Computed values

When a surface Ga atom (bonded to 3 N, and to Cl of the adsorbate; 0.1 Å above the adsorbate-free surface's top heavy atom) beside reacted Cl2 (split into Cl (on N) and Cl (on Ga)) on bare GaN(10-10) (coverage 1.01 per nm²) is calculated with HSE06 ΔSCF on r²SCAN+rVV10 geometries (remark: its lab check passed, but had no case like this; other products may be lower), the XPS chemical shift of Ga 2p3/2 from the substrate component is 0.79 eV. We ran r²SCAN ΔSCF on r²SCAN+rVV10 geometries on a surface Ga atom (bonded to 3 O, and to N of the adsorbate; 0.9 Å below the adsorbate-free surface's top heavy atom) beside the adsorbed product of the step O-H* + O-W(NtBu)2(NMe2)* → (O)2W(NtBu)2* + HNMe2 (earlier: W(NtBu)2(NMe2)2 binds at O-H and loses NMe2 as HNMe2) on amorphous InGaZnO4 with 6.9 OH per nm² (coverage 0.86 per nm²) (remark: its lab check passed, but had no case like this; one small patch, and a learned potential made the glass; the surface is metastable, as it has a lower form; the product may have lower forms) and found that its XPS chemical shift of Ga 2p3/2 from the substrate component is 0.46 eV, its Ga 2p3/2 initial-state shift vs. the substrate line is 0.47 eV and its relaxation contribution to the Ga 2p3/2 chemical shift with respect to the substrate peak is -0.01 eV. When a surface Ga atom (bonded to 3 As, and to F of the adsorbate; 0.3 Å below the adsorbate-free surface's top heavy atom) beside the adsorbed product of the step WF6 → WF5* + F* on clean GaAs(110) (surface coverage 0.74 nm⁻²) is calculated with HSE06 ΔSCF on r²SCAN+rVV10 geometries (remark: its lab check passed, but had no case like this; the product may have lower forms; less sure, as electrons probably drifted into a level that the hole pulls down), the XPS chemical shift of Ga 2p3/2 from the substrate component is 0.03 eV. We ran HSE06 ΔSCF on r²SCAN+rVV10 geometries on a surface Ga atom (bonded to 3 O, and to I of the adsorbate; 0.2 Å above the adsorbate-free surface's top heavy atom) beside reacted SiH2I2 (split into SiH2 (on O) and 2 × I (on Ga)) on adsorbate-free β-Ga2O3(010) (surface coverage 0.73 nm⁻²) (remark: its lab check passed, but had no case like this; the surface is metastable, as it has a lower form; other products may be lower) and found that its XPS chemical shift of Ga 2p3/2 from the substrate component is -0.29 eV.